DFT results

Formula  Symmetry  Case  Functional  Result
InGaN2  Cm  (010) surface, 5.1 Å film  PBE  average nearest-neighbor distance ⟨dNN⟩ 1.968 Å; slab thickness d between the centres of the outermost atoms 3.661 Å; minimum nearest-neighbour distance 1.874 Å
FeCoNi  P2/m, no. 10  (001)-oriented surface, slab thickness = 18.4 Å  PBE  average nearest-neighbor distance ⟨dNN⟩ 2.480 Å; slab thickness d between the centres of the outermost atoms 16.33 Å; minimum nearest-neighbour distance 2.460 Å
GeBi2Te4  R-3m, no. 166  two-dimensional crystal, 1-layer-thick film  rev-vdW-DF2  average nearest-neighbor distance ⟨dNN⟩ 3.038 Å; thickness d from the bottommost to the topmost atom 11.08 Å; unit-cell edge length a 4.333 Å
SnCdSSe  R3m, no. 160  two-dimensional crystal, 1-layer-thick film  rVV10  average nearest-neighbor distance ⟨dNN⟩ 2.636 Å; thickness d from the bottommost to the topmost atom 5.066 Å; unit-cell edge length a 4.177 Å
HgSbTe2  P-6m2  (11-20) surface, 7.7 Å film  PBE  average nearest-neighbor distance ⟨dNN⟩ 2.894 Å; slab thickness d between the centres of the outermost atoms 5.706 Å; minimum nearest-neighbour distance 2.848 Å
BeTa2  I4/mcm  (101) surface, 3.8 Å film  PBEsol  average nearest-neighbor distance ⟨dNN⟩ 2.417 Å; slab thickness d between the centres of the outermost atoms 2.131 Å; minimum nearest-neighbour distance 2.271 Å
GaAlO3  R-3, no. 148  (10-11)-oriented surface, slab thickness = 8.1 Å  PBEsol  average nearest-neighbor distance ⟨dNN⟩ 1.808 Å; slab thickness d between the centres of the outermost atoms 7.892 Å; minimum nearest-neighbour distance 1.738 Å
SnHgSe2  Cm, no. 8  two-dimensional crystal, 2-layer  PBE+D3(BJ)  average nearest-neighbor distance ⟨dNN⟩ 2.643 Å; thickness d from the bottommost to the topmost atom 8.118 Å; mean interlayer d-spacing 4.738 Å
FeSb2 (iron diantimonide)  -  slab cut parallel to the (001) plane, about 8 Å thick, with nickel in place of the outermost iron  PBE  average nearest-neighbor distance ⟨dNN⟩ 2.492 Å; thickness d from the bottommost to the topmost atom 6.482 Å; nearest-neighbour separation between a substitutional atom and the host film 2.433 Å
M'-yttrium tantalate  -  (010)-oriented surface, slab thickness = 5.5 Å  PBE  average nearest-neighbor distance ⟨dNN⟩ 1.954 Å; slab thickness d between the centres of the outermost atoms 4.574 Å; minimum nearest-neighbour distance 1.847 Å
θ-Al2Cu  -  (101)-oriented surface, slab thickness = 5.6 Å  PBEsol  average nearest-neighbor distance ⟨dNN⟩ 2.471 Å; slab thickness d between the centres of the outermost atoms 4.206 Å; minimum nearest-neighbour distance 2.417 Å
ordered W0.6Mo0.4  C2/m, no. 12  (100)-oriented surface, slab thickness = 6.5 Å  PBE  average nearest-neighbor distance ⟨dNN⟩ 2.619 Å; slab thickness d between the centres of the outermost atoms 4.878 Å; minimum nearest-neighbour distance 2.591 Å
ordered Ba0.5Sr0.5Mg  -  slab cut parallel to the (010) plane, slab thickness of about 8 Å, indexed in the ordered cell, Ba atoms nearest the surface replaced with Ca  PBE  average nearest-neighbor distance ⟨dNN⟩ 3.276 Å; thickness d from the bottommost to the topmost atom 6.195 Å; nearest-neighbour separation between a substitutional atom and the host film 3.377 Å
Ta4WC5  Immm, no. 71  (010)-oriented surface, slab thickness = 8.8 Å  PBEsol  average nearest-neighbor distance ⟨dNN⟩ 2.115 Å; slab thickness d between the centres of the outermost atoms 6.768 Å; minimum nearest-neighbour distance 1.977 Å
ordered GaSe0.5S0.5  Pmn21, no. 31  (100)-oriented surface, slab thickness = 9.3 Å  r²SCAN  average nearest-neighbor distance ⟨dNN⟩ 2.313 Å; slab thickness d between the centres of the outermost atoms 8.126 Å
layered hexagonal aluminum nitride  -  (10-10)-oriented surface, slab thickness = 14.3 Å  PBE  average nearest-neighbor distance ⟨dNN⟩ 1.901 Å; slab thickness d between the centres of the outermost atoms 12.49 Å; minimum nearest-neighbour distance 1.871 Å